Calculated properties

Calculations on the reaction Mo(C2H5)I3* → MoI3* + C2H5* on Mo(110) with harmonic transition-state theory on RPBE//rev-vdW-DF2 (remark: the barrier may be too low, as DFT didn't follow the whole path) yield a log10(k_f/s⁻¹) at 200 °C of 8.2, a log10(k_f/s⁻¹) at 300 °C of 9.0 and a log10(k_f/s⁻¹) at 400 °C of 9.5.